Pb5HgTe6 (C2/m), (010) surface, 13.5 Å film; HISS; theoretical smallest direct gap 1.530 eV
monoclinic nickel pyrovanadate (C2/c); HSEsol (remark: not the ground state); net moment 0.4 μB/atom
hexagonal CoRh3 (P6_3/mmc), Rh(Co)^{×}, 24-atom host supercell, Co-rich regime; PET-OMat-S (machine-learned potential); defect formation energy 0.0 eV
rhombohedral chromium gallium carbide(11-20) slab (R-3m), film thickness 4.3 Å; PBEsol+DMFT; largest lasting moment of a d shell in the paramagnet 1.387 μB; largest instantaneous moment of a d shell 2.391 μB; mass enhancement of the quasiparticles 2.227
Hf2Zr2N3 (C2/m), (001) surface, 10.8 Å film; r2SCAN; mean distance to the nearest neighbour 2.184 Å; distance between the film's outermost nuclei 9.109 Å; shortest distance between two atoms 2.067 Å
WSTe, W(Te)^{×} in a sheet, 48 atoms per supercell; HISS (remark: doubtful); electron affinity 4.8 eV
orthorhombic potassium silver carbonate (Ibca); SevenNet-0+D3(BJ) (machine-learned potential); energy of formation -1.4 eV/atom
monoclinic ordered Mg0.5Zn0.5Se (Cm); LDA (remark: doubtful: it includes the strain energy of another functional's geometry); energy of formation -0.9 eV/atom
rhombohedral ordered Cd0.5Zn1.5SnO4 (R-3m), Cd(Sn)^{×}, supercell size: 28 atoms, reference: pure elements; PET-OMat-S (machine-learned potential); defect formation energy 3.9 eV
hexagonal Sn2CoMg6 (P-62m), Cu(Mg) (13-fold site), 1 in every 18 substituted; r2SCAN; lattice constant a 8.082 Å; lattice constant c 3.232 Å; mean distance from the doped site to its 13 nearest neighbours 3.097 Å; change in volume per atom -1.645 %
orthorhombic IrTaSi (Pnma), W(Ta), 1 in every 8 substituted; TM (remark: doubtful: it includes the strain energy of another functional's geometry); substitution energy 1.4 eV
monoclinic Al2InNAs2(010) slab (Cm), film thickness 3.7 Å; LDA; electron affinity 4.1 eV